DFT results

We ran PBEsol on a (11$\bar{2}$0) slab of alpha-germanium monotelluride (space group R3m) (12.5 Å thick) and found that its ionization potential (IP) is 4.68 eV.

When selenium on the chlorine site ($\mathrm{Se_{Cl}}$) (next to 1 Ca and 2 Mg) in CaCl$_{4}$Mg (space group C2/m) (site fraction 1/24) is calculated with PBE+D3(BJ), the a is 13.41 Å, the unit-cell parameter b is 3.887 Å, the lattice constant c is 6.711 Å, the average distance from the impurity site to the 3 nearest atoms is 2.746 Å and the relative change in mean atomic volume is 0.592 %.

We ran LDA on a (111) slab of L12 AlZr$_{3}$ (7.5 Å thick) (remark: doubtful: it includes the strain energy of another functional's geometry) and found that its specific surface energy is 1.96 J m⁻².

We ran PBEsol on In5GaPAs5 (space group P3m1) and found that its a is 4.230 Å and its lattice constant c is 20.78 Å.

When a two-dimensional crystal of GeSeSnTe$_{3}$ is calculated with MACE-MPA-0 (machine-learned potential) (remark: doubtful: the cell and its end members may not have kept one structure), the mixing energy relative to isostructural SnGeSe$_{4}$ and SnGeTe$_{4}$ sheets is 10.46 meV atom⁻¹.

When NbTa3O8 (space group P2/m) is calculated with SevenNet-0 (machine-learned potential), the bulk modulus is 212 GPa.

We ran PBE on KPPb (space group Imma) and found that its V/N is 28.6 Å^3/atom.

We ran PBE on the (010) surface of GeSiC (space group C2/m) (6.9 Å film) and found that its specific surface energy is 1.09 J m⁻².